Calculated properties

| formula | symmetry | system | method | result |
|---|---|---|---|---|
| Ba2CuAu | P63/mmc | -1.5% uniaxial strain along [1-100] | PBEsol | mean density of states in a window of roughly ±0.2 eV centred on E$_F$ 0.660 states/eV per atom; strain energy per atom 1.007 meV/atom; uniaxial stress (+ tensile, − compressive) -0.575 GPa |
| AuSnSb$_2$ | Cmmm, orthorhombic | - | rev-vdW-DF2 | mean density of states in a window of roughly ±0.2 eV centred on E$_F$ 0.498 states/eV per atom; ⟨v$_F$⟩ 9.001 10⁵ m/s |
| La$_2$AgAu | R$\bar{3}$m, rhombohedral | - | PBEsol | mean density of states in a window of roughly ±0.2 eV centred on E$_F$ 1.078 states/eV per atom; ⟨v$_F$⟩ 3.111 10⁵ m/s; second-order elastic constant C$_{11}$ 64.30 GPa; second-order elastic constant C$_{12}$ 37.07 GPa; second-order elastic constant C$_{13}$ 50.38 GPa; second-order elastic constant C$_{33}$ 84.90 GPa |
| Y$_2$Ir$_2$In | Immm, orthorhombic | - | r²SCAN+rVV10 | mean density of states in a window of roughly ±0.2 eV centred on E$_F$ 0.634 states/eV per atom |
| BaScAu2 | P4/mmm | - | AM05 | mean density of states in a window of roughly ±0.2 eV centred on E$_F$ 0.844 states/eV per atom; ⟨v$_F$⟩ 4.130 10⁵ m/s |
| WRu$_2$Zn | Fm$\bar{3}$m, cubic | pressurized to 2.5 GPa | vdW-DF3-opt1 | mean density of states in a window of roughly ±0.2 eV centred on E$_F$ 0.157 states/eV per atom; ⟨v$_F$⟩ 5.173 10⁵ m/s |
| Ni$_2$CuZn$_4$ | I4/mmm, tetragonal | - | HSE06 | mean density of states in a window of roughly ±0.2 eV centred on E$_F$ 0.262 states/eV per atom; second-order elastic constant C$_{11}$ 111.1 GPa; second-order elastic constant C$_{12}$ 123.5 GPa; second-order elastic constant C$_{13}$ 103.6 GPa; second-order elastic constant C$_{33}$ 148.6 GPa; second-order elastic constant C$_{44}$ 70.43 GPa |
| Ca$_2$Rh$_3$Ni | R$\bar{3}$m, rhombohedral | - | r2SCAN | mean density of states in a window of roughly ±0.2 eV centred on E$_F$ 0.817 states/eV per atom |
| V2TiSiC4 | P3m1 | - | WC | mean density of states in a window of roughly ±0.2 eV centred on E$_F$ 0.533 states/eV per atom |
| IrNi | Pm$\bar{3}$m, cubic | - | LDA | mean density of states in a window of roughly ±0.2 eV centred on E$_F$ 1.145 states/eV per atom; ⟨v$_F$⟩ 4.106 10⁵ m/s |
| GePbCSn | P$\bar{4}$m2, tetragonal | - | HSE06 | mean density of states in a window of roughly ±0.2 eV centred on E$_F$ 0.108 states/eV per atom |
| AlBNP | Pmm2, orthorhombic | uniaxially strained by -1.2% along [001] | HISS | mean density of states in a window of roughly ±0.2 eV centred on E$_F$ 0.134 states/eV per atom |
| Mo$_2$CuGa | Pmmm, orthorhombic | in the V$_2$CuGa lattice | r2SCAN | mean density of states in a window of roughly ±0.2 eV centred on E$_F$ 0.449 states/eV per atom; ⟨v$_F$⟩ 6.192 10⁵ m/s; free-carrier plasma energy averaged over all directions 6.551 eV; ρ × λ (directional average) 8.524 10⁻¹⁶ Ω m² |
| TaMo$_2$VSi$_4$ | Pmm2, orthorhombic | - | r²SCAN+D3(BJ)+SOC | mean density of states in a window of roughly ±0.2 eV centred on E$_F$ 0.516 states/eV per atom |
| InRh$_2$NiC | P4/mmm, tetragonal | in the MgRh$_2$NiC lattice | LDA | mean density of states in a window of roughly ±0.2 eV centred on E$_F$ 0.682 states/eV per atom; largest local spin magnetic moment μ$_{spin}$ 0.000 Bohr magnetons |
| 211 MAX phase Ta$_2$AlC | - | -3% biaxial strain parallel to (11$\bar{2}$0) | PBEsol | mean density of states in a window of roughly ±0.2 eV centred on E$_F$ 0.301 states/eV per atom; strain energy per atom 31.75 meV/atom; mean biaxial stress (tension positive) -12.41 GPa |
| In$_6$LuScO$_2$ | Fm$\bar{3}$m, cubic | - | rMS-RPBEl | mean density of states in a window of roughly ±0.2 eV centred on E$_F$ 0.764 states/eV per atom |
| TaPt | Cmcm, orthorhombic | -3% biaxial strain parallel to (010) | r²SCAN+SOC | mean density of states in a window of roughly ±0.2 eV centred on E$_F$ 0.856 states/eV per atom; ⟨v$_F$⟩ 3.775 10⁵ m/s; mean biaxial stress (tension positive) -12.77 GPa |
| Ta$_5$Ru | C2/m, monoclinic | +3% [010] uniaxial strain, lateral dimensions fixed | r2SCAN | mean density of states in a window of roughly ±0.2 eV centred on E$_F$ 0.666 states/eV per atom; strain energy per atom 15.30 meV/atom; uniaxial stress (+ tensile, − compressive) 9.296 GPa |
| Ti$_2$IrSi$_2$ | P4/mbm, tetragonal | - | MS-B86bl | mean density of states in a window of roughly ±0.2 eV centred on E$_F$ 0.480 states/eV per atom |
| LaCu$_2$Zn$_2$ | I4/mmm, tetragonal | +2% biaxial strain parallel to (110) | AM05 | mean density of states in a window of roughly ±0.2 eV centred on E$_F$ 0.628 states/eV per atom; strain energy per atom 2.158 meV/atom; mean biaxial stress (tension positive) 0.945 GPa |
| YCu3As2 | P-3m1 | on the lattice of YCu3P2 | WC | mean density of states in a window of roughly ±0.2 eV centred on E$_F$ 0.091 states/eV per atom |
| AgB | P$\bar{3}$m1, trigonal | in the PtB lattice | PBEsol | mean density of states in a window of roughly ±0.2 eV centred on E$_F$ 0.393 states/eV per atom; ⟨v$_F$⟩ 6.793 10⁵ m/s; free-carrier plasma energy averaged over all directions 7.231 eV; in-plane Drude plasma frequency 7.295 eV; c-axis Drude plasma frequency 7.101 eV; ρ × λ (directional average) 7.822 10⁻¹⁶ Ω m² |
| MoPd$_4$ | R$\bar{3}$m, rhombohedral | +1.5% biaxial strain parallel to (0001) | PBEsol | mean density of states in a window of roughly ±0.2 eV centred on E$_F$ 1.298 states/eV per atom; strain energy per atom 8.763 meV/atom; mean biaxial stress (tension positive) 6.046 GPa |
| MgScSi2 | P4/mmm | on the lattice of MgScGe2 | HSE06 | mean density of states in a window of roughly ±0.2 eV centred on E$_F$ 0.402 states/eV per atom |
| Ni2Al | Cmc21 | - | HSE06 | mean density of states in a window of roughly ±0.2 eV centred on E$_F$ 0.386 states/eV per atom |
| Cu$_2$SiSe$_3$ | Imm2, orthorhombic | - | optB88-vdW | mean density of states in a window of roughly ±0.2 eV centred on E$_F$ 0.138 states/eV per atom |
| TiOsCoGa | F$\bar{4}$3m, cubic | - | PBEsol | mean density of states in a window of roughly ±0.2 eV centred on E$_F$ 0.253 states/eV per atom; ⟨v$_F$⟩ 2.186 10⁵ m/s; Hill-averaged shear modulus G$_H$ 109.6 GPa; Hill-averaged Young's modulus 284.5 GPa; second-order elastic constant C$_{11}$ 358.3 GPa; second-order elastic constant C$_{12}$ 173.1 GPa |
| SrAg$_2$Y | Fm$\bar{3}$m, cubic | - | HSE06 | mean density of states in a window of roughly ±0.2 eV centred on E$_F$ 0.694 states/eV per atom; ⟨v$_F$⟩ 6.090 10⁵ m/s; Hill-averaged shear modulus G$_H$ 19.56 GPa; Hill-averaged Young's modulus 51.13 GPa; second-order elastic constant C$_{11}$ 71.16 GPa; second-order elastic constant C$_{12}$ 30.63 GPa |
| Mg4TiAg | P4/mmm | - | r²SCAN+rVV10 | mean density of states in a window of roughly ±0.2 eV centred on E$_F$ 0.578 states/eV per atom |
| V$_2$Ir$_3$Ga | P4/mmm, tetragonal | - | r2SCAN | mean density of states in a window of roughly ±0.2 eV centred on E$_F$ 0.767 states/eV per atom |
| InBPAs | Pmm2, orthorhombic | - | PBEsol | mean density of states in a window of roughly ±0.2 eV centred on E$_F$ 0.099 states/eV per atom; Hill-averaged shear modulus G$_H$ 42.64 GPa; Hill-averaged Young's modulus 110.5 GPa; ν (Hill average) 0.295; empirical Vickers hardness estimate 6.439 GPa; longitudinal wave velocity of the polycrystalline aggregate 5.345 km s⁻¹ |